Simulation summary

monoclinic ZrO₂, scandium atom occupying a zirconium lattice site, charge 0, spin 1/2, about C1 symmetry, nucleus: Zr with 7 O at 2.04 to 2.24 Å, 2.17 Å from the atom with the most spin / PBEsol on HSE06 geometries (remark: a lower, rearranged state exists; the isotropic part lacks core polarization) / anisotropic component (A∥ − A_iso)/2 of the ⁹¹Zr hyperfine tensor 0.33 MHz
ordered Hf₀.₅Zr₀.₅O₂ (Pc, No. 7), silver atom occupying a hafnium lattice site, polar orthorhombic phase, Hf and Zr in alternate (001) planes, charge +1, spin 1, about C1 symmetry, nucleus: Zr with 7 O at 2.02 to 2.26 Å, 4.37 Å from the atom with the most spin / PBEsol on HSE06 geometries (remark: hardly checked against measurements for such a metal; a lower, rearranged state exists; the isotropic part lacks core polarization) / anisotropic component (A∥ − A_iso)/2 of the ⁹¹Zr hyperfine tensor -0.49 MHz